Compound; Space group; Theory; Result
Ag3Cu; P4/nmm; DFT (PBEsol); "C33 145.8 GPa; C44 58.55 GPa; Poisson's ratio from the Hill-averaged bulk and shear moduli 0.366; vL (polycrystal) 4.117 km s⁻¹; aggregate shear-wave velocity VS 1.890 km s⁻¹; θD from the mean sound velocity 255.2 K"
Nb4 Sn3; #139; DFT (PBEsol); "C33 230.6 GPa; C44 79.95 GPa; Poisson's ratio from the Hill-averaged bulk and shear moduli 0.282; vL (polycrystal) 5.262 km s⁻¹; aggregate shear-wave velocity VS 2.898 km s⁻¹; θD from the mean sound velocity 359.3 K"
Al4 Mo2 Sc1; #139; DFT (PBEsol); "C33 313.4 GPa; C44 78.45 GPa; Poisson's ratio from the Hill-averaged bulk and shear moduli 0.239; vL (polycrystal) 7.269 km s⁻¹; aggregate shear-wave velocity VS 4.258 km s⁻¹; θD from the mean sound velocity 554.3 K"
Ga1 Nb4 Sb2; #140; DFT (PBEsol); "C33 305.8 GPa; C44 78.48 GPa; Poisson's ratio from the Hill-averaged bulk and shear moduli 0.253; vL (polycrystal) 5.345 km s⁻¹; aggregate shear-wave velocity VS 3.075 km s⁻¹; θD from the mean sound velocity 381.2 K"
Bi1 In2 Li1 S2; #119; DFT (PBEsol); "C33 29.70 GPa; C44 17.92 GPa; Poisson's ratio from the Hill-averaged bulk and shear moduli 0.332; vL (polycrystal) 3.120 km s⁻¹; aggregate shear-wave velocity VS 1.563 km s⁻¹; θD from the mean sound velocity 174.8 K"
Ga4 V2 Zr1; #139; hybrid DFT (HSE06); "C33 284.7 GPa; C44 82.07 GPa; Poisson's ratio from the Hill-averaged bulk and shear moduli 0.232; vL (polycrystal) 6.119 km s⁻¹; aggregate shear-wave velocity VS 3.615 km s⁻¹; θD from the mean sound velocity 481.1 K"
Au1 C3 Ta4; #194; hybrid DFT (HSE06); "C33 424.4 GPa; C44 100.7 GPa; Poisson's ratio from the Hill-averaged bulk and shear moduli 0.294"
Y4RuCu3; P4/mmm; DFT (PBEsol); "C33 127.6 GPa; C44 40.63 GPa; Poisson's ratio from the Hill-averaged bulk and shear moduli 0.302; vL (polycrystal) 4.522 km s⁻¹; aggregate shear-wave velocity VS 2.410 km s⁻¹; θD from the mean sound velocity 296.3 K"